compound & symmetry & theory & lowest optical phonon frequency at Γ (imaginary shown as negative) [cm-1] \\
\hline
NiAsO4 & I41md & MACE-MPA-0 (machine-learned potential) & 114.5 \\